Simulation summary

At the r²SCAN+rVV10 level, an In3SbS2(010) slab (Pmn21) shows a vacuum work function of 4.0 eV. According to r2SCAN meta-GGA, a Ni2PtGa3(103) slab (P212121) (spin-restricted) has a vacuum work function of 4.8 eV. At the DFT-LDA level, an Ac2Pd6Si(120) slab (Pmmn) shows a vacuum work function of 4.0 eV. According to r2SCAN meta-GGA, a Mg3Ni2(010) slab (Cmmm) (spin-restricted) has a vacuum work function of 3.2 eV.